First-principles data

formula & space group & case & method & result \\
\hline
CaMgCu2 & #123 & - & HSE06 & density of states within about 0.4 eV of the Fermi energy 0.330 states/eV per atom \\
Ti6AlSn & #164 & 2 + 2 superlattice & HSE06 & density of states within about 0.4 eV of the Fermi energy 0.605 states/eV per atom \\
Ir2GaSn & #187 & - & SCAN+rVV10 & density of states within about 0.4 eV of the Fermi energy 0.552 states/eV per atom \\
VCrW6 & #47 & 1 + 1 superlattice & LDA & density of states within about 0.4 eV of the Fermi energy 0.519 states/eV per atom \\
CrCoSi & P63/mmc & - & LDA & density of states within about 0.4 eV of the Fermi energy 1.325 states/eV per atom; largest atomic spin magnetic moment 0.001 μ_B \\
NbCoGe & Pnma & - & BEEF-vdW & density of states within about 0.4 eV of the Fermi energy 0.626 states/eV per atom \\
AlAg & #187 & 1 + 1 superlattice & LDA & density of states within about 0.4 eV of the Fermi energy 0.249 states/eV per atom; polycrystalline shear modulus in the Voigt-Reuss-Hill approximation 37.75 GPa; isotropic Young's modulus in the Voigt–Reuss–Hill (VRH) scheme 102.1 GPa; Hill-averaged Poisson ratio 0.353; aggregate compressional wave velocity VP 4.833 km/s; polycrystalline shear wave velocity 2.306 km/s \\
ordered ScZr1.5Ti1.5P2 & #25 & 1 + 1 superlattice & PBEsol & density of states within about 0.4 eV of the Fermi energy 0.678 states/eV per atom \\
Mo2B3 & #63 & - & r2SCAN & density of states within about 0.4 eV of the Fermi energy 0.405 states/eV per atom \\
LaAg2AlIn & I4mm & 3 + 3 superlattice & r2SCAN & density of states within about 0.4 eV of the Fermi energy 0.584 states/eV per atom \\
Co2CuPtNi2Si6 & #7 & 2 + 2 superlattice & BLYP & density of states within about 0.4 eV of the Fermi energy 0.464 states/eV per atom \\
SbP5 & #8 & - & PBEsol & density of states within about 0.4 eV of the Fermi energy 0.168 states/eV per atom \\
ordered AlP0.5Sb0.5 & #166 & - & r2SCAN & density of states within about 0.4 eV of the Fermi energy 0.332 states/eV per atom \\
ordered Fe2Rb0.5K0.5Se2 & #129 & 2 + 2 superlattice & PBEsol & density of states within about 0.4 eV of the Fermi energy 0.652 states/eV per atom; spin polarization ratio near the Fermi energy 16.90 %; largest atomic spin magnetic moment 2.721 μ_B \\
Ca4AgAuO6 & #12 & 1 + 1 superlattice & r2SCAN & density of states within about 0.4 eV of the Fermi energy 0.130 states/eV per atom \\
ordered Pd2AgZn0.5Hg0.5 & #51 & 2 + 2 superlattice & HSE12s & density of states within about 0.4 eV of the Fermi energy 0.207 states/eV per atom \\